DFT results

When monoclinic C₂HgN₂S₂ (P2₁/c, no. 14) (cell parameters taken from C₂HgN₂Se₂) is calculated with MN12-SX, the calculated band-gap energy is 3.88 eV.

We ran HSE12 on tetragonal Mn₂PtGe (P4/mmm, no. 123) and found that its N(E) within ~0.2 eV of E_F is 0.280 states/eV per atom, its spin polarization around the Fermi energy is -2.11 %, its polycrystalline shear modulus in the Voigt-Reuss-Hill approximation is 46.01 GPa, its polycrystalline Young's modulus (Hill) is 121.3 GPa, its elastic tensor component C11 is 142.2 GPa and its elastic tensor component C12 is 76.04 GPa.

When hexagonal Ti₄AuInC₂ (P-6m2, no. 187) is calculated with DFT-HSE06 (remark: doubtful: the average over energy may be far from the value at the Fermi level itself, and can even change the other way), the N(E) within ~0.2 eV of E_F is 0.540 states/eV per atom.

When NbVO5 (Pmn21) (+2.4% biaxial strain in the (001) plane, other dimensions held) is calculated with rev-vdW-DF2, the calculated band-gap energy is 1.82 eV.

When monoclinic Ta₃Nb₃As₃Sb₂P (C2, no. 5) (at a pressure of 2 GPa) is calculated with DFT-PBEsol, the lowest Γ-point phonon frequency excluding acoustic modes (imaginary reported as negative) is 82.55 cm^-1.

We ran evGW0@PBEsol on alpha-cristobalite SiO₂ (P4₁2₁2, no. 92) (-0.5% biaxial strain parallel to (001)) and found that its calculated band-gap energy is 9.04 eV. Experiment gives unstrained SiO2 (phase not stated) a band gap of 9.0 eV (300 K).

When tetragonal RbLiH₂Cl₄ (I422, no. 97) is calculated with PBEsol+D3(BJ), the ΔE_f is -1.50 eV per atom.

When tetragonal In₄AlP₅ (I-4m2, no. 119) is calculated with GFN1-xTB (tight binding), the volume per atom is 25.4 Å3/atom.